{"compound": "β-Zr2N2S", "system": "neutral Zr interstitial, 40-atom supercell, referenced to the pure elements", "method": "GGA-PBEsol", "formation energy [eV]": 3.8}
{"compound": "Al2S3", "space_group": "R-3c", "system": "neutral H interstitial, 40-atom cell, S-rich", "method": "GGA-PBEsol", "formation energy [eV]": 2.0}
{"compound": "Sc4AlN5", "space_group": "C2/m", "system": "neutral N monovacancy (next to 1 Al and 5 Sc), 30-atom supercell, referenced to the pure elements", "method": "PET-OMat-S (machine-learned potential)", "formation energy [eV]": 3.5}
{"compound": "MgHgZnTe3", "space_group": "P3m1", "system": "neutral Hg-on-Zn antisite, 24-atom cell, from the pure elements", "method": "PET-OMAD-S+D3(BJ) (machine-learned potential)", "formation energy [eV]": 0.4}
{"compound": "Zn2SSe", "space_group": "P-4m2", "system": "neutral Zn monovacancy, 32-atom supercell, referenced to the pure elements", "method": "SevenNet-l3i5 (machine-learned potential)", "formation energy [eV]": 3.2}
{"compound": "TiPt3SSe7", "space_group": "Pm", "system": "neutral Se vacancy (site 1 of 7), 24-atom cell, from the pure elements", "method": "PBE+D3(BJ)", "formation energy [eV]": 1.8}
{"compound": "Sc2Ge2Te5", "space_group": "P-3m1", "system": "neutral Ge monovacancy, 36-atom supercell, referenced to the pure elements", "method": "PET-OMat-S (machine-learned potential)", "remark": "doubtful: it includes the strain energy of another functional's geometry", "formation energy [eV]": -0.7}
{"compound": "InGa3Te4", "space_group": "P3m1", "system": "neutral In-on-Ga antisite defect (site 2 of 3), 32-atom supercell, referenced to the pure elements", "method": "PBE+D3", "remark": "doubtful: it includes the strain energy of another functional's geometry", "formation energy [eV]": 0.2}
{"compound": "KLiAgI3", "space_group": "Pmm2", "system": "neutral Li monovacancy, 24-atom supercell, referenced to the pure elements", "method": "GGA-PBEsol", "formation energy [eV]": 2.9}
{"compound": "Y3InN4", "space_group": "Cmmm", "system": "neutral In monovacancy, 32-atom supercell, referenced to the pure elements", "method": "MACE-MPA-0 (machine-learned potential)", "formation energy [eV]": 3.0}
{"compound": "HfTi2GeO8", "space_group": "Pmmm", "system": "neutral O monovacancy (next to 2 Ge and 1 Ti), 36-atom supercell, referenced to the pure elements", "method": "GGA-PBEsol", "formation energy [eV]": 4.1}
{"compound": "2H-silicon carbide", "system": "neutral C-on-Si antisite defect, in the carbon-rich limit, using a cell of 36 atoms", "method": "GGA-PBEsol", "formation energy [eV]": 3.0}
{"compound": "MgZn5O6", "space_group": "P3m1", "system": "neutral O vacancy (site 6 of 6), 36-atom cell, from the pure elements", "method": "MACE-MPA-0+D3(BJ) (machine-learned potential)", "formation energy [eV]": 6.0}
{"compound": "GeSi2N4", "space_group": "Cc", "system": "neutral N monovacancy (site 2 of 4), 28-atom supercell, referenced to the pure elements", "method": "LAK", "remark": "doubtful: it includes the strain energy of another functional's geometry", "formation energy [eV]": 4.5}
{"compound": "Cd4SSe2Te", "space_group": "Pm", "system": "neutral Cd interstitial, under -1% of biaxial strain in the (001) plane (on the ordered crystal's own axes), 32-atom cell, from the pure elements", "method": "rSCAN", "remark": "doubtful: it includes the strain energy of another functional's geometry", "formation energy [eV]": 2.0}
{"compound": "BaSrTi2O6 (BST50)", "space_group": "Cm", "system": "neutral O monovacancy (site 2 of 4), 30-atom supercell, referenced to the pure elements", "method": "MACE-MPA-0+D3(BJ) (machine-learned potential)", "formation energy [eV]": 5.2}